Calculated properties

According to GGA-PBEsol, the band of the As-H stretch of AsH2 bonded to Ge (the higher in wavenumber of 2 such; one mode per cell) at the reacting site after the step AsH3(g) → AsH2* + H* (at neighbouring atoms of two dimers in one row (bare Ge and bare Ge)) on clean Si(001)-2×1 (2.4 nm² cell) (remark: the product may have lower forms) has a mean length of the bonds involved in the stretch of 1.537 Å.

According to r2SCAN+rVV10, the band of the Si-O stretch of OH bonded to Si (mixed with the motion of the slab's own bonds; bend of OH bonded to Si; the higher in wavenumber of 2 such; 2 modes per cell) at the reacting site before the step O-H* + O-SiMe2(NMe2)* → (O)2SiMe2* + HNMe2 (earlier: SiMe2(NMe2)2 binds at O-H and loses NMe2 as HNMe2) on a-SiO2 surface at a coverage of 4.1 OH/nm² (cell area 1.5 nm²) (remark: one small patch, and a learned potential made the glass) has a mean length of the bonds involved in the stretch of 1.599 Å, a longitudinal Cartesian force constant between the bonded atoms of 30.8 eV/Å² and a portion of the band attributable to the stated motion of 60 %.

At the GGA-PBEsol level, the band of the C-H stretch of CH3 bonded to N (the 3rd highest in wavenumber of 3 such; 3 modes per cell) at the reacting site after the step N-H* + SiMe2(NMe2)2 → N-SiMe(NMe2)2* + CH4 on β-Si3N4(0001) surface terminated with 6.0 NH2 and 6.0 NH per nm² (cell area 1.5 nm²) (remark: the product may have lower forms) shows a mean length of the bonds involved in the stretch of 1.115 Å.